Computed values

compound  symmetry  theory  remark  E_mix (ref. CaPt3Al2 and CaAu3Al2, both P6/mmm) [meV/atom]
Al4Au3Ca2Pt3  Cmmm  PET-OMAD-S (machine-learned potential)  doubtful: the cell and its end members may not have kept one structure  18.10